HfTa2MoC3 in R3m, Pb dopant on a Ta site (PbTa) (site 1 of 2), site fraction 1/8; GGA-PBEsol; density of electronic states g(E) within roughly 0.4 eV on either side of the Fermi level 0.271 states/eV per atom
Pt3Sn4 in R-3m, neutral vacancy on the Sn sublattice (VSn) (6-fold site), calculated in a cell of 28 atoms; MS1; density of electronic states g(E) within roughly 0.4 eV on either side of the Fermi level 0.353 states/eV per atom
C14 Be2W in P63/mmc; r2SCAN meta-GGA; density of electronic states g(E) within roughly 0.4 eV on either side of the Fermi level 0.223 states/eV per atom
Zn7Al in P-6m2, neutral vacancy on the Zn sublattice (VZn) (site 2 of 3), calculated in a cell of 48 atoms; HSE06 hybrid DFT; density of electronic states g(E) within roughly 0.4 eV on either side of the Fermi level 0.181 states/eV per atom